DFT results

HSE06 hybrid DFT predicts that Al substituting for C in cubic AgBC$_{4}$N$_{4}$ in P-43m (1 in 16) (remark: doubtful: it includes the strain energy of another functional's geometry) has an energy of substitution of 3.50 eV.